CH3F adsorbed on a free monolayer of MoS2, coverage 0.72 per nm², intact | r2SCAN+rVV10 | shortest nonbonded distance from adsorbate F to surface S: 3.25 Å | largest change in C-F bond length on adsorption: 0.005 Å | largest change in C-H bond length on adsorption: 0.001 Å
the gas-phase dissociative electron attachment e⁻ + BCl(NEt2) → BCl + NEt2⁻ | CCSD(T)//ωB97X-D3(BJ) (remark: not checked against measurements) | thermochemical threshold energy at 0 K: 2.81 eV
Pt(111) with 0.9 Br per nm² on its terrace, etch step *PtBr + *Br → PtBr2(g) (the Pt is an adatom, and takes Br from the terrace), 1.07 nm² cell | transition-state theory on r2SCAN+rVV10 (remark: not checked against measurements; a higher saddle may lie on the way; its electronic state is in doubt; the products lie above the transition state) | log10 of the rate constant of crossing the barrier in s⁻¹ (25 °C): 8.9 | log10 of the rate constant of crossing the barrier in s⁻¹ (250 °C): 10.5 | log10 of the rate constant of crossing the barrier in s⁻¹ (600 °C): 11.4
SiHN(CH3)2 adsorbed on Mo(321) | r2SCAN+rVV10//rev-vdW-DF2 (remark: the same calculation in rev-vdW-DF2 missed its lab check) | formation energy (against CH4(g), NH3(g), SiH4(g) and H2(g)): -1.18 eV
a-InGaZnO (In:Ga:Zn = 1:1:2), O atom (bonded to 1 Ga and 3 Zn; 2.99 Å from the defect) at an O vacancy holding one H (charge +1; as H on metal; the missing O was bonded to 1 In, 1 Ga and 2 Zn; nearest metals Zn at 2.0 Å, Zn at 2.0 Å, In at 2.2 Å, Ga at 2.5 Å and Zn at 3.4 Å) | LAK on r2SCAN geometries (remark: such values missed their lab check; a learned potential made the glass) | quadrupole coupling C_Q of ¹⁷O: 3.15 MHz
the aqueous cleavage of the Si-N bond of Si(NH2)2(OH)-NHSiH3 (a cluster model of silicon nitride) by NH3, 3 further explicit waters, etchant at 1 mol/L, associative path | r2SCAN-D4/SMD//B3LYP-D4 (remark: this method missed its lab check; ωB97M-V's Si-N barriers are far below those from measured etch rates) | Gibbs energy barrier at 25 °C (largest rise from the reactants or any minimum reached first): 78.9 kJ/mol | log10 of the Eyring rate per bond in s⁻¹ (25 °C, 1 mol/L of etchant): -1.0
gas-phase dissociative ionization e⁻ + SbH2(iPr) → SbH2 + iPr⁺ + 2 e⁻ | r2SCAN-D4//ωB97X-D3(BJ) (remark: not checked against measurements) | thermochemical threshold energy at 0 K: 9.28 eV
bare monoclinic HfO2(001), ordered monolayer of the thiol C8H18S (R-SH → RS* + H*, R = octyl, H* on a surface anion), 3.79 molecules per nm², 1 per cell | rev-vdW-DF2 | number of gauche bonds in the tails: 0 per cell | mean number of bonds to the surface: 2 per molecule | mean bond length from the molecule's S to the surface's Hf: 2.79 Å
inward diffusion of O at the Pd(100) surface, 1.6 O atoms/nm², from its most stable site on the surface to that up to 2.15 Å deep | r2SCAN+rVV10 + harmonic transition-state theory on rescaled rev-vdW-DF2 geometries and vibrations | log10 of the rate constant in s⁻¹ (200 °C): -1.9 | log10 of the rate constant in s⁻¹ (300 °C): 0.6 | log10 of the rate constant in s⁻¹ (400 °C): 2.4
orthorhombic calcium monosilicide (CaSi) in Cmcm, V_CaV_Si | GGA-PBEsol (remark: not checked against measurements) | binding energy (positive if they attract) (Si vacancy and Ca vacancy): 0.64 eV
reaction Ni(EtCp)2* → Ni(cyclo[C(CHCH3)CHCHCHCH])(EtCp)* + H* on Ni-terminated δ-Ni2Si(100) (axes b < a < c) | harmonic transition-state theory on optB88-vdW//rev-vdW-DF2 (remark: the same calculation in rev-vdW-DF2 missed its lab check on barriers) | log10 of the forward rate constant in s⁻¹ (200 °C): 6.5 | log10 of the forward rate constant in s⁻¹ (300 °C): 7.6 | log10 of the forward rate constant in s⁻¹ (400 °C): 8.3 | log10 of the backward rate constant in s⁻¹ (300 °C, per site at unit coverages): -11.0 | log10 of the reaction probability per collision from the gas (300 °C): 0.0
hydroxylated α-Al2O3(0001), with 15.3 bridging OH per nm², C atom (bonded to 2 F, and to O of the surface) of intact adsorbed CF2, coverage 0.73 per nm² | r2SCAN ΔSCF on r2SCAN+rVV10 geometries (remark: its lab check passed, but had no case like this) | core-level C 1s binding energy (from the vacuum level of the adsorbate-free surface, calibrated to one measured line): 293.10 eV
bare W(110) slab, reaction Mo(NtBu)2(NMe2)2 → Mo(NtBu)2(NMe2)* + NMe2* (Mo(NtBu)2(NMe2)2 = bis(tert-butylimido)bis(dimethylamido)molybdenum) at a full inhibitor layer of (dimethylamino)trimethylsilane (bound by SiMe3(NMe2) → SiC5H14N* + ½ H2; 2.0 per nm²), less one molecule per cell,, lateral cell area: 1.48 nm² | r2SCAN+rVV10 (remark: an unconfirmed saddle; the inhibitors move aside, over an unknown barrier) | reacting Mo-N distance at the transition state: 2.83 Å | reacting Mo-W distance at the transition state: 2.88 Å | reacting N-W distance at the transition state: 2.10 Å
clean NiAl(110), MoCl5 adsorbed on a full inhibitor layer of aniline (bound by aniline → C6H6N* + ½ H2; 4.3 per nm²), lateral cell area: 0.92 nm² | r2SCAN+rVV10 (remark: the adsorbed precursor is ionized, so this holds only at about one per cell) | shortest distance from the molecule's Cl to an inhibitor's H: 2.73 Å | height of the precursor's Mo above the undisturbed layer's top heavy atom: 2.2 Å | net Bader charge of the adsorbed molecule: -0.53 e
a free-standing (111) film of 5 cation layers cut from polar orthorhombic (Pca21) Hf0.5Zr0.5O2, polar axis c, Hf and Zr in alternate planes, with 1 × (F⁻ added on the positive face and H⁺ added on the negative face) per 45 Å² cell | r2SCAN on r2SCAN+rVV10 geometries (remark: not checked against measurements) | surface energy (mean of both faces, relative to the crystal and free HF at 0 K): 0.9 J/m2 | energy relative to the bulk monoclinic (P21/c) phase and free HF at 0 K: 315.4 meV per cation | energy of the crystal that it was cut from relative to the bulk monoclinic (P21/c) phase: 54.6 meV per cation | energy change from the bare film (per pair of charges put on the faces, taking up HF, negative if favorable): -2.793 eV
the gas-phase protolysis Al(CH3)3 + H2O2 → Al(CH3)2(OOH) + CH4 | transition-state theory with Eckart tunneling on CCSD(T)//ωB97X-D3(BJ) (remark: the same calculation in ωB97M-V missed its lab check on rates; overstated, as the saddle lies below the reactants) | log10 of the rate constant in cm³ molecule⁻¹ s⁻¹ (100 °C, high-pressure limit): -13.7 | log10 of the rate constant in cm³ molecule⁻¹ s⁻¹ (200 °C, high-pressure limit): -13.7 | log10 of the rate constant in cm³ molecule⁻¹ s⁻¹ (300 °C, high-pressure limit): -13.6 | log10 of the rate constant in cm³ molecule⁻¹ s⁻¹ (400 °C, high-pressure limit): -13.5
perovskite SrSnO3, (001) film at -1% biaxial strain, space group P21/m, pseudocubic axes a ≤ b, single domain at 0 K and fixed strain | r2SCAN+rVV10 with PBEsol's Born charges and ε∞ (remark: not checked against measurements) | lowest principal static permittivity: 14.0 | middle principal static permittivity: 15.3 | highest principal static permittivity: 17.3
product complex of the vapor-phase ligand redistribution Co(CH2CHCH2)(CO)3 + SiH2Cl2 → CoH(CO)3 + SiHCl2CH2CHCH2, spin singlet | ωB97X-D3(BJ) | entropy at 298 K and 1 bar relative to the separated reactants: -182.7 J/(mol K) | total Hirshfeld charge on the first reactant's atoms: -0.04 e
clean TiN(100), reaction [C4H10O3Si]H* + MoCl5 → [C4H10O3Si]MoCl4* + HCl at a full inhibitor layer of butyltrihydroxysilane (bound by Si(nBu)(OH)3 → SiC4H11O3* + ½ H2; 5.6 per nm²), 1.78 nm² surface unit cell, gas-phase pressure of 10 Pa | transition-state theory on optB88-vdW//r2SCAN+rVV10 (remark: not checked against measurements; from a constrained structure, not a true saddle; its electronic state is in doubt; the adsorbed precursor is ionized, so this holds only at about one per cell; the final products' energy is unknown; with estimated vibrations) | log10 of the net rate per site in s⁻¹, ignoring competing reactions (250 °C): -47.3 | log10 of the net rate per site in s⁻¹, ignoring competing reactions (400 °C): -37.3 | log10 of the net rate per site in s⁻¹, ignoring competing reactions (550 °C): -30.9
Ir(111) (clean surface), C atom (bonded to 3 H and Si; one of 2 alike) of intact adsorbed SiMe2(NMe2)2, coverage 0.98 × 10¹⁴ cm⁻² | PBEsol ΔSCF on r2SCAN+rVV10 geometries (remark: its lab check passed, but had no case like this; the hole is probably overscreened in this small cell) | core-level C 1s binding energy (from the Fermi level, calibrated to one measured line): 284.32 eV
aluminum–lanthanum neutral-atom pair in isolation, lowest state identified, atoms colliding head-on, vs. initial relative kinetic energy | scalar-relativistic CCSD(T) (remark: not checked against measurements; a point of its curve is missing) | distance of closest approach (at 3000 eV): 0.3713 Å
amorphous Ga-Zn oxide (Ga:Zn = 2:1), O atom (bonded to 3 Ga; 3.95 Å from the defect) at interstitial H (charge -1; as a hydroxyl; nearest metals Zn at 2.6 Å, Zn at 2.6 Å, Zn at 2.6 Å, Zn at 2.7 Å and Zn at 2.7 Å) | LAK on r2SCAN geometries (remark: such values missed their lab check; a learned potential made the glass; metals trap two of the electrons, and in HSE06 such forms are almost never as stable as charge +1; includes a lasting rearrangement of the glass) | quadrupole coupling C_Q of ¹⁷O: 4.28 MHz
(100)-(2×1) Si0.5Ge0.5 with a single H on each dimer atom, after trading 3.3 H per nm² for Cl, lateral cell area of 1.23 nm² | r2SCAN+rVV10 (remark: one random arrangement of the alloy; this method missed its lab check on level shifts) | highest occupied level of the slab (relative to vacuum): -5.68 eV | lowest unoccupied level of the slab (relative to vacuum): -4.29 eV
freestanding ZrO2 membrane with (001) faces and 6 cation layers, derived from the tetragonal P42/nmc polymorph, orientation given for a 3.6 × 3.6 × 5.2 Å bulk cell, each surface carrying 2 adsorbed H2O per 26 Å² | HSE06 on r2SCAN+rVV10 geometries (remark: not checked against measurements) | energy of the crystal that it was cut from relative to the bulk monoclinic (P21/c) phase: 95.3 meV per cation
4H-SiC(0001), with one OH on each top Si atom, ordered monolayer of the aminosilane C22H49NSi (O-H* + R-SiMe2(NMe2) → O-SiMe2R* + HNMe2, R = octadecyl), 2.04 molecules per square nanometre, with 1 in the computational cell | r2SCAN+rVV10 on rev-vdW-DF2 geometries (remark: this kind of calculation missed its lab check; on the hexagonally stacked one of this polytype's two terraces; such changes were mostly too negative) | change in work function on coating (the step in the vacuum level, with no band bending): 0.01 eV
the gas-phase ion-pair formation e⁻ + Ni(EtCp) → Ni⁺ + EtCp⁻ + e⁻ | r2SCAN-D4//ωB97X-D3(BJ) (remark: not checked against measurements) | thermochemical threshold energy at 0 K: 9.35 eV
amorphous InGaZnO4 (a-InGaZnO4), Ga atom (bonded to 4 O; 3.27 Å from the defect) at an O vacancy (charge 0; the missing O was bonded to 1 Ga and 2 Zn; nearest metals Zn at 1.6 Å, Ga at 1.7 Å, Zn at 1.8 Å, Zn at 2.7 Å and Zn at 3.3 Å) | r²SCAN (remark: such values missed their lab check; a learned potential made the glass) | quadrupole coupling C_Q of ⁷¹Ga: -23.2 MHz | field-gradient asymmetry η: 0.65
decomposition of chemisorbed or physisorbed C2H2 to surface-bound CHC and H on Al/Co-terminated CoAl(110) | rev-vdW-DF2 | C-H distance in the transition state (breaking bond): 1.58 Å | magnitude of the transition state's imaginary frequency (rigid slab): 818 cm-1 | net Bader charge on the adsorbate in the transition state: -1.00 e | zero-point correction to the forward barrier: -0.17 eV
(101)-oriented α-cristobalite SiO2 with 4.9 single surface silanol groups per square nanometer, etch step (*O)2(*S)SiF + HCl(g) → (*O)2SiClF + *SH (HCl breaking the Si-S back bond; S in place of one of the site's O neighbours), periodic slab with a lateral area of 1.63 nm² | r2SCAN+rVV10 | highest occupied level of the slab (before the step, relative to vacuum): -7.26 eV | lowest unoccupied level of the slab (before the step, relative to vacuum): -1.59 eV | change in the cell's outward dipole (at the transition state, from the surface before the step): -0.38 e Å
bare Ru(0001) slab, reaction Ru(EtCp)(dmpd) → C14H19Ru* + H* (by C-H scission; Ru(EtCp)(dmpd) = (2,4-dimethylpentadienyl)(ethylcyclopentadienyl)ruthenium) at a full inhibitor layer of 3-hexyne (bound by hexyne → C6H9* + ½ H2; 3.2 per nm²), less one molecule per cell,, 1.57 nm² surface unit cell, gas-phase pressure of 10 Pa | transition-state theory on optB88-vdW//r2SCAN+rVV10 (remark: not checked against measurements; an unconfirmed saddle; assumes that the H is carried off; with estimated vibrations) | log10 of the net rate per site in s⁻¹, ignoring competing reactions (150 °C): -8.9 | log10 of the net rate per site in s⁻¹, ignoring competing reactions (250 °C): -7.4 | log10 of the net rate per site in s⁻¹, ignoring competing reactions (350 °C): -6.3
the gas-phase dissociative electron attachment e⁻ + Co(allyl)(CO)2 → Co(allyl)(CO)⁻ + CO | PBE0-D3(BJ)//ωB97X-D3(BJ) (remark: not checked against measurements; the double hybrid and the other functionals disagree) | thermochemical threshold energy at 0 K: 0.59 eV
gaseous ReBr3⁻, sextet, anion of: rhenium tribromide | ωB97X-D3(BJ) | zero-point energy: 0.042 eV